Simulation summary

| formula | space group | case | theory | remark | result |
|---|---|---|---|---|---|
| intermetallic Ag4In | I4/m | - | DFT (LDA) | - | density of states within about 0.4 eV of the Fermi level 0.284 states/eV per atom |
| intermetallic Ir4Rh | R-3m | neutral rhodium on the iridium site (next to 9 Ir and 3 Rh), cell size N_atoms = 35 | DFT-r2SCAN | - | mean outward shift of the defect site's first shell of neighbours 0.004 Å; largest shift of a host atom 0.007 Å |
| Ga3Al5N7As | Cm | neutral nitrogen vacancy (site 6 of 7), 32-atom host supercell, chemical potentials taken from the elemental phases | PET-OMat-S (machine-learned potential) | - | formation energy 3.98 eV |
| Zr2PdH2 | I4/mmm | (100) surface, 7.9 Å film | HSE12s+SOC | - | work function 3.88 eV |
| Mn2IrRh2PtAlGa | I212121 | - | DFT-HSE06 | - | magnetic moment 1.18 μB/atom |
| intermetallic Zr4PtCu | P4/mmm | neutral copper vacancy, cell size N_atoms = 24 | DFT-r2SCAN | - | density of states within about 0.4 eV of the Fermi level 0.714 states/eV per atom |
| B2 TiRu | - | silver replacing titanium, site fraction 1/16 | MS-PBEl | doubtful: it includes the strain energy of another functional's geometry | substitution energy 3.01 eV |
| magnesium cadmium fluoride (Mg3CdF8) | Cmmm | neutral magnesium vacancy (site 1 of 2), 24-atom host supercell, chemical potentials taken from the elemental phases | DFT-PBEsol | - | formation energy 12.30 eV |
| intermetallic FeRhAl2 | P4/mmm | - | MACE-MPA-0 (machine-learned potential) | - | bulk modulus 195 GPa |
| intermetallic Y2Ir3Rh | R-3m | - | SOGGA11 | - | density of states within about 0.4 eV of the Fermi level 0.724 states/eV per atom |
| Ba2Zn2O2SeTe | P3m1 | (11-20) surface plane, 4.2 Å thick film | DFT-HSE06 | - | surface energy 0.34 J/m2 |
| vanadium ruthenium germanide (VRu3Ge2) | P4/mmm | (101) surface plane, 8.5 Å thick film | PET-OMat-S (machine-learned potential) | - | surface energy 1.84 J/m2 |